* Hf0.5Zr0.5O2, tetragonal, S.G. P42/nmc, cation sites 3.12% Sc and 3.12% Ta, σ = 0, single SQS configuration, Hf15Zr15ScTaO64: r²SCAN+rVV10 mean Born effective charge on Sc atoms 4.05 e, mean Born effective charge on Hf atoms 5.33 e, mean Born effective charge on Zr atoms 5.40 e, mean Born effective charge on Ta atoms 6.20 e, mean Born effective charge on O atoms -2.68 e
* 6-cation-layer rutile (P42/mnm) TiO2(101) slab in vacuum, 2×1 in-plane cell, 2 excess O bonded as peroxide on each of the two surfaces per 50 Å²: r²SCAN on r²SCAN+rVV10 geometries (remark: not checked against measurements; these methods wrongly put other TiO2 phases below rutile) energy with respect to bulk rutile (P42/mnm) and gas-phase O2 at 0 K 373.8 meV per cation
* hydroxyl-covered (0001) face of alpha-Al2O3 bearing 15.3 bridged OH groups per square nanometre, C atom (in C3H7Cl2Si; bonded to 2 H and 2 C) of the adsorbed product of the step O-H* + Si(nPr)Cl3 → O-Si(nPr)Cl2* + HCl, at a coverage of 0.73/nm²: HSE06 ΔSCF on r²SCAN+rVV10 geometries (remark: not checked against measurements; the product may have lower forms) core-level C 1s binding-energy shift (relative to C bonded to 2 H and 2 C in gaseous Si(nPr)Cl3) -2.12 eV
* electron-impact cracking of PF4 gas to PF3⁺ + F + 2e⁻: r²SCAN-D4//ωB97X-D3(BJ) (remark: not checked against measurements) thermodynamic threshold energy at 0 K 13.74 eV
* the intermediate in the aqueous cleavage of the Ge-H bond of Ge(GeH3)3-H (a cluster model of germanium) by OH⁻, 3 further explicit waters, etchant at 1 mol/L, direct path with no adduct; at this point: with the bond broken and a new group on the center: B3LYP-D4/C-PCM Ge-H bond distance (bond to the leaving group) 3.570 angstrom, Ge–O bond distance (new bond) 1.841 angstrom, angle of the new bond relative to the bond to the leaving group 39 °
* amorphous InGaZnO4 generated with a cooling rate of 270 K/ps, O atom (bonded to 1 In and 2 Ga; 2.82 Å from the defect) at an O vacancy holding one H (charge +1; as H on metal; the missing O was bonded to 2 In, 1 Ga and 1 Zn; nearest metals Ga at 1.8 Å, Zn at 2.2 Å, In at 2.6 Å, In at 2.8 Å and Ga at 3.3 Å): r2SCAN (remark: not checked against measurements; a learned potential made the glass; without the cell's charged background, about 0.2 eV higher per unit of positive charge; with the core hole its sign may differ) O 1s XPS binding energy shift (initial-state approximation) referenced to the mean of all O sites in the defect-free film 0.16 eV, initial-state O 1s core-level binding energy shift relative to the same atom in the defect-free structure -0.02 eV
* 4H-carborundum, C-site F neighboring F in an interstitial position, 4H polytype, charge +1, spin 1/2, on the quasi-cubic site of C, about C1 symmetry, nucleus: F with 2 Si at 1.76 to 1.80 Å, part of the defect, 2.95 Å from the atom with the most spin: HSE06 (remark: probably depends on the cell's size; in a test radical the isotropic part was over 25% off the all-electron value) principal fluorine-19 hyperfine coupling closest to zero 878 MHz, principal value of A(¹⁹F) with the second-largest magnitude 897 MHz, largest-magnitude principal value of the ¹⁹F hyperfine tensor 909 MHz, core contribution to the ¹⁹F Fermi-contact hyperfine coupling 22.6 MHz
* amorphous SiO2 with 4.1 OH per nm², reaction [C6H4N3]* + Ru(tmm)(CO)3 → [C6H4N3]Ru(tmm)(CO)2* + CO (Ru(tmm)(CO)3 = tricarbonyl(trimethylenemethane)ruthenium) at a full inhibitor layer of benzotriazole (bound by benzotriazole + OH* → C6H4N3* + H2O; 2.1 per nm²), 1.45 nm² cell: HSE06-D3(BJ)//r²SCAN+rVV10 (remark: not checked against measurements; from a constrained structure, not a true saddle; one patch of a glass that a learned potential made; the slab has a lower form; the true top may be higher) saddle-point energy relative to the isolated reactants 0.39 eV, activation barrier relative to the adsorbed state 1.23 eV
* anatase TiO2 with 4 Sc for Ti and 4 Ta for Ti in 8 formula units, lowest arrangement found, stress-free, space group P2/c: HSE06 on r²SCAN+rVV10 geometries (remark: not checked against measurements) calculated Eg 5.3 eV
* GaN (wurtzite), La content 33.3% of cation sites, (0001) film, εxx = εyy = -3%, single SQS cell (Ga32La16N48), single ferroelectric domain: LDA (remark: not checked against measurements) e31 -1.01 C m⁻², e15 -0.80 C m⁻², e31,f -1.01 C m⁻²
* MgO (Fm-3m), vacancy of Mg next to a vacancy of O, charge -2, atom: Mg with 5 O at 2.13 Å, 2.1 Å from the defect: HSE06 ΔSCF on r²SCAN geometries (remark: such values missed their lab check, which had only other elements; the frozen core may make Mg's shifts 10 to 20% too large) EB(Mg 2p) − EB(Mg 2p, perfect crystal) -1.26 eV
* fluorinated (-111) surface of monoclinic HfO2 with 18.3 F atoms per nm², ligand transfer F* + HCl → Cl* + HF, which hands Cl to a top Hf atom (originally bonded to 5 F and 3 O), 1.31 nm² surface cell: HSE06-D3(BJ)//r²SCAN+rVV10 (remark: not checked against measurements; the ligand ends on another atom; the starting site has a lower form; the surface is metastable, as it has a lower form) reaction energy from the separated reactants to the separated products 0.26 eV
* amorphous In-Ga-Zn oxide (In:Ga:Zn = 1:1:4), Zn atom (bonded to 4 O; 2.27 Å from the defect) at an O vacancy (charge +2; the missing O was bonded to 1 In, 1 Ga and 1 Zn; nearest metals Ga at 1.9 Å, In at 2.1 Å, Zn at 2.3 Å, Zn at 3.2 Å and Zn at 3.3 Å): LAK on r²SCAN geometries (remark: such values missed their lab check; a learned potential made the glass; includes a lasting rearrangement of the glass) C_Q(⁶⁷Zn) 17.7 MHz
* pristine Cu(111), RuO4 adsorbed on a full inhibitor layer of methanesulfonic acid (bound by MeSO3H → CH3SO3* + ½ H2; 5.4 per nm²), 1.48 nm² supercell: r²SCAN+rVV10 (remark: not checked against measurements; the adsorbed precursor has a lower state, perhaps behind a barrier; the adsorbed precursor is ionized, so this holds only at about one per cell; the inhibitors move aside, over an unknown barrier; the reference layer relaxed to a lower form) molecular ΔE_ads (negative for binding) -0.77 eV
* Li substituting for Zn at the 180° domain wall on (10-10) in wurtzite ZnO, inversion boundary IDB* with zigzag structure, defect with q = -1, periodic wall area 101 Å² per defect, wall moved without bending: PBEsol on r²SCAN+rVV10 geometries (remark: not checked against measurements; uncorrected for its images' field, which can attract the wall) activation energy for the domain wall to step through the defect (easier direction) 1.368 eV, energy barrier for the domain wall to step through the defect in the harder direction 1.481 eV, overall energy barrier for the domain wall to pass the defect, easier direction 1.520 eV, Ea for domain-wall motion past the defect (overall, hard direction) 1.525 eV
* TiBr2(a) + H(a) → TiBr(a) + HBr(a) on Al3Ti(110) (Al-terminated): harmonic transition-state theory on optB88-vdW//rev-vdW-DF2 (remark: the same calculation in rev-vdW-DF2 missed its lab check on barriers; the program warned about an electronic state) 300 °C reverse rate constant per site at unit coverages, log10(k/s⁻¹) 10.8
* an isolated pair of neutral Cl and Zr atoms, lowest electronic state found, classical scattering by the repulsive part of the potential, by centre-of-mass energy: scalar-relativistic ωB97M-V (remark: not checked against measurements) transport cross-section σtr at E = 100 eV 4.08 Å², transport cross-section σtr at E = 300 eV 2.45 Å², transport cross-section σtr at E = 1000 eV 1.20 Å², transport cross-section σtr at E = 3000 eV 0.574 Å²
* glassy ZrSiO4, reaction Si-O + H2O → Si-OH + H-O of one molecule with one Si-O bond, at one 1.64 Å bond picked as typical, with the attacked Si bonded to 4 O, and the leaving O to 1 Si and 2 Zr at angles of 113° and 132° to the bond, with the molecule beside it, before it reacts: r²SCAN+rVV10 (remark: a learned potential made the glass; other bonds change too) net Bader charge of the silicon atom under attack 3.22 e, AIM charge on the departing oxygen atom -1.51 e, Bader charge on the O atom of the molecule -1.35 e, partial charge (Bader) on the transferred H 0.68 e
* single Au atom on freestanding 1T-PtSe2 monolayer with two Se vacancies at nearest sites on opposite faces: RPBE on r²SCAN+rVV10 geometries (remark: the same calculation in r2SCAN+rVV10 missed its lab check) E_bind at the most favourable binding site, free-atom reference, positive when bound 2.51 eV, transition-state energy relative to the isolated atom, for passage through the sheet -0.55 eV, energy change from an adatom on the pristine sheet to the most stable site -1.80 eV, energy relative to an adatom on the pristine sheet at the transition state for passing through 0.15 eV
* CO2 adsorbed on TiN(111) with a full monolayer of NH at the next N lattice sites, 1.08 intact molecules per nm²: vdW-DF2 (remark: not checked against measurements; an idealized termination; at best metastable, as a reacted form is lower in r2SCAN+rVV10) adsorption energy E_ads (negative = exothermic) -0.18 eV
* gaseous CoCl2Br⁺, quartet, rearranged, cation of: bromodichlorocobalt: ωB97X-D3(BJ) harmonic frequency 1 of 6 (lowest to highest) 45 cm-1, harmonic frequency 2 of 6 (lowest to highest) 69 cm-1, harmonic frequency 3 of 6 (lowest to highest) 108 cm-1, harmonic frequency 4 of 6 (lowest to highest) 197 cm-1, harmonic frequency 5 of 6 (lowest to highest) 452 cm-1, harmonic frequency 6 of 6 (lowest to highest) 497 cm-1
* electron-attachment-induced cleavage of vapor-phase MgClBr into neutral MgCl and the atomic bromine anion: CCSD(T)//ωB97X-D3(BJ) (remark: not checked against measurements) thermodynamic threshold energy at 0 K 0.85 eV
* gas-phase reaction Si(CF3)(OMe)3 → Si(OMe)3 + CF3: CCSD(T)//PBE0-D3(BJ) ΔH_diss(298 K) of the bond 395.6 kJ/mol
* GaN (0001) face with adsorbed fluorine (F/top-layer Ga atomic ratio = 0.75), surface F atom (bonded to 2 Ga; 0.5 Å below the surface's top heavy atom; one of 6 alike): r²SCAN on r²SCAN+rVV10 geometries (remark: the slab has an unscreened polarization field) ground-state partial charge on F from Bader analysis -0.76 e, Q_Bader of F (final state, incl. core-hole charge) -0.03 e